First-principles data

amorphous form of InGaZnO4, Zn atom (bonded to 4 O; 3.81 Å from the defect) at an O vacancy holding one H (charge -1; as H on metal; the missing O was bonded to 2 Ga and 1 Zn; nearest metals Ga at 1.4 Å, Zn at 1.9 Å, Ga at 2.3 Å, Ga at 3.0 Å and Zn at 3.4 Å)
functional: HSE06 on r2SCAN geometries
remark: such values missed their lab check; a learned potential made the glass; it may ionize in a larger cell; metals trap two of the electrons, and in HSE06 such forms are almost never as stable as charge +1
⁶⁷Zn NMR quadrupolar coupling parameter C_Q: 27.9 MHz

amorphous Ga-Zn mixed oxide with a molar Ga-to-Zn ratio of 1:5, Zn atom (bonded to 4 O; 3.25 Å from the defect) at an O vacancy holding one H (charge +1; as H on metal; the missing O was bonded to 1 Ga and 2 Zn; nearest metals Ga at 1.7 Å, Zn at 1.9 Å, Zn at 2.1 Å, Ga at 3.2 Å and Zn at 3.2 Å)
functional: LAK on r2SCAN geometries
remark: such values missed their lab check; a learned potential made the glass
⁶⁷Zn NMR quadrupolar coupling parameter C_Q: 47.8 MHz